Formula  Space group  System  Method  Remark  Result  experiment
Ba₄Ag₂N  -  (010)-oriented film, about 12 Å thick (on the ordered crystal's own axes), with Sr for the outermost Ba  GAM  -  work function φ 2.49 eV  -
monoclinic Ba₃SrPt₄In₈  Cm  -  SevenNet-l3i5 (machine-learned potential)  -  formation energy -0.67 eV per atom  -
tetragonal Ta₅WPt₂  P4̄m2  -  EAM (force field)  -  polycrystalline shear modulus in the Voigt-Reuss-Hill approximation 63.97 GPa; Young's modulus (Voigt–Reuss–Hill average) 173.2 GPa; maximum phonon frequency at Γ (simulation cell) 226.5 cm-1; alloy formation enthalpy from the Pm3̄n parent compounds W₃Pt and Ta₃Pt -10.27 meV atom⁻¹; Poisson's ratio (Hill) 0.354; longitudinal sound velocity vl (polycrystalline) 4.051 km/s  -
BaCa3Ge2  Pmc21  (110) surface, 8.6 Å film  r2SCAN+D3(BJ)  -  ionization potential 2.39 eV  -
trigonal YCuIn  P31m  Cu-site Fe (next to 3 In and 6 Y), 1 in 9  MACE-MPA-0 (machine-learned potential)  -  substitutional energy 1.04 eV  -
cubic TiNb₂Mo  Fm3̄m  (110) facet, 6.8 Å film  HSE06 hybrid DFT  doubtful: it includes the strain energy of another functional's geometry  E_surf 2.34 J/m²  -
orthorhombic Au₁₄CuIn  Amm2  neutral Au-site vacancy (site 4 of 7), 32-atom cell  SG4  -  electronic density of states near the Fermi level (within about 0.4 eV) 0.302 states/eV per atom  -
orthorhombic Mg₅Y₃  Cmmm  neutral Mg self-interstitial, 32-atom cell, Y-rich  HSE06 hybrid DFT  doubtful: it includes the strain energy of another functional's geometry  formation energy E_f 1.68 eV  -
tetragonal FrNa₂SbS₄  I4̄2m  neutral Na-site vacancy, 32-atom cell  N12  -  calculated largest spacing between adjacent energy levels near the Fermi level 2.353 eV; calculated HOMO-LUMO energy gap ΔEHL 0.000 eV  -
AgCuAl6  Fm-3m  Pt substituting for Cu, 1 in 4  N12  doubtful  electronic density of states near the Fermi level (within about 0.4 eV) 0.374 states/eV per atom  -
tetragonal Cs₄RbCuO₂Se  P4/mmm  O-site F, 1 in 8  DSH  doubtful: the k-mesh, or the interpolation on it, may be too coarse  total spin moment ms of the cell 1 μ_B  -
L12 MnNi₃  -  (311) facet, 5.3 Å film  HISS  -  calculated Eg 0.00 eV  bulk MnNi3 (ordered fcc, Pm-3m): band gap = 0 eV (metallic, no gap)
LaPd3RhHg  R3m  -  r2SCAN meta-GGA  -  formation energy -0.57 eV per atom  -
Nb2CSTe  P3m1  sheet, 1 layer  optB88-vdW  doubtful  work function φ 5.97 eV  -
tetragonal Ti₅Se₄  I4/m  Ti-site La (7-fold site), 6.67% La  HISS  -  electronic density of states near the Fermi level (within about 0.4 eV) 0.353 states/eV per atom  -
AgSbS  Pnma  (100) surface, 12.3 Å film  mBEEF  doubtful: it includes the strain energy of another functional's geometry  E_surf 0.18 J/m²  -
trigonal KFeMo₂O₈  P3̄m1  (101̄0) facet, 14.8 Å film  vdW-DF2  doubtful: it includes the strain energy of another functional's geometry  E_surf 1.58 J/m²  -
hexagonal Zr₆IrBiSb  P6̄  -  HSE06 hybrid DFT  -  electronic density of states near the Fermi level (within about 0.4 eV) 0.541 states/eV per atom  -
MnCo5  P4/mmm  (110) surface, 6.9 Å film  HSE03  doubtful  electronic density of states near the Fermi level (within about 0.2 eV) 0.236 states/eV per atom  -
monoclinic VSnSe₄  C2/m  -  r2SCAN+D3(BJ)  -  a-axis length 13.67 Å; unit-cell parameter b 3.634 Å; cell parameter along the c axis 12.76 Å; mass density 5.784 g/cm³; average nearest-neighbour interatomic distance 2.559 Å; conventional unit cell angle β 118.4 deg  -
Pd8AuSn2  P-1  In substituting for Sn, 1 in 6  r2SCAN meta-GGA  -  electronic density of states near the Fermi level (within about 0.4 eV) 0.446 states/eV per atom  -
CsBr2  I4/mmm  (110) surface, 6.9 Å film  WC  -  calculated minimum direct band gap 1.997 eV  -
HfZrTaS₆  -  S-site As (next to 1 Hf and 2 Zr) in a sheet, 1 in 18  DFT (PBEsol)  doubtful  electronic density of states near the Fermi level (within about 0.4 eV) 0.300 states/eV per atom  -
rhombohedral La₄ZnAl₂  R3̄m  (101̄1) facet, 13.4 Å film  HSE06 hybrid DFT  doubtful: it includes the strain energy of another functional's geometry  E_surf 0.95 J/m²  -